Calculated properties

| compound | case | theory | remark | site-averaged magnitude of C_Q for ¹⁷O coordinated to 1 In and 2 Zn (4 sites) [MHz] |
|---|---|---|---|---|
| amorphous phase of In-Ga-Zn-O with 5:1:6 cation stoichiometry | hydroxyl's O at interstitial H (charge -1; with two electrons trapped on metals) | HSE06 on r²SCAN geometries | such values missed their lab check; a learned potential made the glass; most sites may ionize in a larger cell; some sites aren't minima in HSE06; most sites include a lasting rearrangement of the glass; most sites are probably less stable than at charge +1 | 5.16 |